## Mg2HfGeO6 (R3), +1.2% uniaxial strain along [0001]
MN12-SX results
calculated lowest direct bandgap: 5.879 eV